Simulation summary

Q: What does HSE06 on r2SCAN geometries give for one extra Ga atom in carbon-doped silicon oxide (SiCOH) with a 1:3 methyl-to-Si ratio (ground-state site in each structural model, averaged over models) (remark: not checked against measurements; the glass is a bond-switching model)?
A: The (2+/+) double donor level above the valence band is 0.47 eV and the (+/0) donor level above the valence band is 5.10 eV.

Q: What does r2SCAN+rVV10//rev-vdW-DF2 give for Ni(CH2CHCH2)Cp adsorbed on Ni/Si-terminated NiSi(111) (remark: the same calculation in rev-vdW-DF2 missed its lab check on binding energies)?
A: The adsorption Gibbs free energy ΔG_ads(T, p) at T = 200 °C and p = 10 Pa, harmonic approximation is -0.70 eV, the adsorption Gibbs free energy ΔG_ads(T, p) at T = 300 °C and p = 10 Pa, harmonic approximation is -0.41 eV and the adsorption Gibbs free energy ΔG_ads(T, p) at T = 400 °C and p = 10 Pa, harmonic approximation is -0.12 eV.

Q: What does RPBE give for a Co self-interstitial in CoSi (P2_13) (remark: not checked against measurements)?
A: The E_f,eff (300 °C, stoichiometric composition) is 4.06 eV.

Task: estimate the HSE06 result for Co migration by the interstitial mechanism in HfO2 (Pca21) (path: the lowest for long-range travel along one line, charge +3) (remark: a change of spin could lower the barrier; not checked against measurements).
Answer: migration energy 2.86 eV and migration volume (positive if pressure raises the barrier) -0.6 Å3

Task: estimate the transition-state theory on RPBE//r2SCAN+rVV10 result for the etch step Cl2(g) → Cl (on a further Si and a further Si) + Cl (on a further Si), with the surface's Si-Si parted (the first reaction of Cl2 near the Si-Si back bond of (*Si)SiCl3; once the site has reacted with 2 HCl) on Si(100) 2×1 with both atoms of every dimer bearing one H (1.18 nm² supercell) (remark: r2SCAN+rVV10 missed its lab check on barriers; a lower path may exist; another bond may react more easily).
Answer: common logarithm of the reaction frequency per free site in s⁻¹ at 25 °C, gas supplied at 1 Torr -14.3, common logarithm of the reaction frequency per free site in s⁻¹ at 250 °C, gas supplied at 1 Torr -7.1 and common logarithm of the reaction frequency per free site in s⁻¹ at 600 °C, gas supplied at 1 Torr -3.1

Task: estimate the rev-vdW-DF2 result for BH2N(CH3)2 on the (110) surface of tungsten (remark: this method missed its lab check).
Answer: adsorption energy E_ads (negative = bound) -2.74 eV and formation energy referenced to gas-phase BH3, NH3, CH4 and H2 -2.52 eV

Task: estimate the RPBE//rev-vdW-DF2 result for the bond scission of adsorbed Mo(CO)3 that gives Mo(CO)2* and CO* on the Si-terminated (110) surface of Mo3Si (remark: an earlier saddle may be higher).
Answer: transition-state energy relative to the adsorbed reactant 0.67 eV

Q: What does ωB97M-V//ωB97X-D3(BJ) give for gaseous GeEt (name: ethylgermanium) (remark: not checked against measurements)?
A: The IE_v is 6.89 eV, the adiabatic ionisation potential (AIP) is 6.74 eV, the vertical electron affinity EA_v is 0.72 eV, the electron affinity E(optimized neutral) − E(optimized anion) is 0.76 eV and the vertical electron detachment energy of the anion is 0.81 eV.

Q: What does RPBE on rescaled r2SCAN geometries give for a self-supporting film (orientation (100), thickness 0.66 nm) of TaP (I4_1md) (thickness of 4 atomic planes)?
A: The DOS at EF is 0.469 states/(eV atom).

Task: estimate the RPA@PBEsol//r2SCAN+rVV10 result for MeNH2 adsorbed on bare Cu(111) (not dissociated, surface concentration 1.14E14 cm-2) (remark: this method missed its lab check).
Answer: adsorption energy (negative if bound) -0.73 eV

Q: What does harmonic transition-state theory on optB88-vdW//rev-vdW-DF2 give for the reaction Ru(C6H6)(chd)* → Ru(cyclo[CH2CHCHCHCHCH])(C6H6)* + H* on Ru(0001) precovered with 7.5 H per nm² (1.59 nm² cell, chd: 1,3-cyclohexadiene) (remark: the same calculation in rev-vdW-DF2 missed its lab check on clean surfaces' barriers; may be too fast, as any rise to the separated fragments isn't counted)?
A: The log10(kf/s⁻¹) at 200 °C is 2.2, the log10(kf/s⁻¹) at 300 °C is 4.0 and the log10(kf/s⁻¹) at 400 °C is 5.4.

Task: estimate the HSE06 result for lanthanum-doped wurtzite AlN (25% of cation sites) (fully relaxed, single Al36La12N48 SQS) (remark: the same calculation in r2SCAN+rVV10 missed its lab check).
Answer: piezoelectric coupling coefficient kt^2 3.3 %

Task: estimate the r2SCAN-D4//ωB97X-D3(BJ) result for the gas-phase dissociative ionization e⁻ + WCp(CO) → WCp + CO⁺ + 2 e⁻ (remark: not checked against measurements; a ground state's spin is unsure; a structure keeps a stray imaginary mode).
Answer: thermochemical threshold at 0 K 16.54 eV

Q: What does RPBE ΔSCF on r2SCAN+rVV10 geometries give for an N atom (in C6H18N3Ti; bonded to 2 C and Ti; one of 2 alike) of the adsorbed product of the step Ti(NMe2)4 → Ti(NMe2)3* + NMe2* on 0.5 ML O(3-fold hollow)/Mo(110)-(2×1) (areal coverage of 0.89 per square nanometer) (remark: its lab check passed, but had no case like this; the product may have lower forms)?
A: The N 1s BE (vs. EF, one-point calibration to experiment) is 397.82 eV.

Task: estimate the B2GP-PLYP-D3(BJ)//ωB97X-D3(BJ) result for gaseous Ru(Me-amd)(CO)2 (name: dicarbonyl(N,N'-dimethylacetamidinato)ruthenium) (remark: not checked against measurements).
Answer: IE_v 7.53 eV, vertical electron affinity EA_v 1.93 eV, electron affinity E(optimized neutral) − E(optimized anion) 2.15 eV and vertical electron detachment energy of the anion 2.31 eV

Q: What does HSE06 ΔSCF on r2SCAN+rVV10 geometries give for a surface Mg atom (bonded to 5 O, and to N of the adsorbate; 0.1 Å above the adsorbate-free surface's top heavy atom; one of 3 alike) beside intact adsorbed Zr(NEtMe)4 on clean (100) surface of MgO (areal coverage of 0.71 per square nanometer) (remark: its lab check passed, but had no case like this; its calibration, in a metal, may not carry over)?
A: The Mg 2p3/2 XPS binding energy referred to the vacuum level of the surface before adsorption and calibrated to a single measured peak is 53.64 eV.

Task: estimate the rev-vdW-DF2//r2SCAN+rVV10 result for the HCOOH adsorption complex on OH-covered amorphous SiO2, with 4.1 OH groups/nm² (not dissociated, surface concentration 0.69E14 cm-2) (remark: the same calculation in r2SCAN+rVV10 missed its lab check; one small patch, and a learned potential made the glass; the surface is metastable, as it has a lower form).
Answer: adsorption energy (negative if bound) -0.84 eV

Task: estimate the PBEsol result for Rh_6 on TiN(111):NH, with NH in all sites of the next N layer (unreacted on the surface) (remark: the same calculation in r2SCAN+rVV10 missed its lab check; a lower flat form between the capping groups may have been missed; rests on an intact structure that is metastable against reacting with the surface; an idealized termination).
Answer: energy of the heaped or upright form less the flat-lying form -3.09 eV

Task: estimate the CCSD(T)//ωB97X-D3(BJ) result for the homogeneous gas reaction PtF6 + CH3 → PtF5 + CH3F (abstraction route) (remark: the same calculation in ωB97M-V missed its lab check on transition metals' reaction enthalpies; strong spin-orbit coupling is left out).
Answer: ΔrH(298 K) -278.1 kJ/mol

Task: estimate the r²SCAN result for a self-supporting film (orientation (001), thickness 3.05 nm) of AlTi (P4/mmm) (orientation relative to the four-atom cell axes, 15 atomic planes with aluminum as the outermost plane on each side).
Answer: geometry-optimised interlayer separation (layers 1 and 2 from the top) 1.880 Å, geometry-optimised interlayer separation (layers 2 and 3 from the top) 2.063 Å and geometry-optimised interlayer separation (layers 3 and 4 from the top) 2.022 Å

Task: estimate the LDA on rescaled PBEsol geometries result for the (5 -1 1) surface of NiAl (Pm-3m) (unreconstructed, vicinal to Al-ended (100), second lowest-energy edge termination in PBEsol at midway chemical potentials, whose least coordinated atom is Al with 6 neighbours, stoichiometric) (remark: not checked against measurements).
Answer: specific surface energy (chemical potentials midway between the pure elements' limits) 2.30 J/m²

Task: estimate the HSE06 result for the H–Cl complex (H_i–Cl_C) in 4H-SiC (4H polytype, charge +1, spin 1/2, on the quasi-cubic site of C, about C1 symmetry, nucleus: C with 4 Si at 1.86 to 1.89 Å, 4.36 Å from the atom with the most spin).
Answer: A(¹³C) principal value (smallest in magnitude) 43.1 MHz, intermediate-magnitude principal value of the ¹³C hyperfine tensor 43.2 MHz, ¹³C hyperfine principal value Azz (largest in magnitude) 46.2 MHz and part of the ¹³C hyperfine constant a_iso due to core-electron spin polarization 0.24 MHz

Q: What does binary-encounter-Bethe (BEB) theory on Hartree-Fock orbitals with an ωB97M-V threshold give for gaseous Zn(NCO) (name: (isocyanato)zinc) (remark: not checked against measurements)?
A: The total electron impact ionisation cross-section at 10 eV is 0.0951 Å², the total electron impact ionisation cross-section at 12 eV is 0.409 Å², the total electron impact ionisation cross-section at 15 eV is 1.14 Å², the total electron impact ionisation cross-section at 20 eV is 2.35 Å², the total electron impact ionisation cross-section at 30 eV is 4.38 Å² and the total electron impact ionisation cross-section at 50 eV is 6.30 Å².

Q: What does PBE0-D3(BJ)//ωB97X-D3(BJ) give for the gas-phase dissociative ionization e⁻ + CClI3 → CI3⁺ + Cl + 2 e⁻?
A: The thermochemical threshold at 0 K is 10.20 eV.